Calculated properties

MoZnInF6 (space group P312) by LDA (remark: doubtful: it includes the strain energy of another functional's geometry) => energy of formation -2.3 eV per atom
BiSb2GaTe6 (space group Cm, no. 8), atomically thin sheet, layer number N = 1 by BEEF-vdW (remark: doubtful: it includes the strain energy of another functional's geometry) => energy of formation -0.1 eV per atom
HfAg3 (space group P4/nmm, no. 129) by HSE06 (remark: doubtful: it includes the strain energy of another functional's geometry) => energy of formation 0.0 eV per atom
TiPt5Au3 (space group Imm2) by PBEsol => energy of formation -0.3 eV per atom